At the r2SCAN level, Sc₄RuAg (P4/mmm) shows a D(E) averaged from about 0.4 eV below to about 0.4 eV above E_F of 1.091 states/eV per atom.
At the PBEsol level, Zr5BN4 (I4/m) shows a D(E) averaged from about 0.4 eV below to about 0.4 eV above E_F of 0.281 states/eV per atom.